DFT results

dissociation step Mo(CO)6(ad) → Mo(CO)5(ad) + CO(ad) on Mo(110) precovered with 4.6 × 10¹⁴ CO/cm², in-plane cell area 1.75 nm² / rev-vdW-DF2 (remark: this method missed its lab check on clean surfaces' barriers; the barrier may be too high, as the path starts above the reactants' lowest state) / reaction barrier measured from the adsorbed reactant: 0.46 eV / ETS relative to the gas-phase reactant: -3.95 eV / ΔEa,app (covered − clean), with gas-phase reference states: 0.66 eV
Ru(0001): cyclo[C(C)CHCHC(CC)CHCH]* → cyclo[C(C)CCHC(CC)CHCH]* + H* / RPBE//rev-vdW-DF2 / reaction barrier measured from the adsorbed reactant: 1.10 eV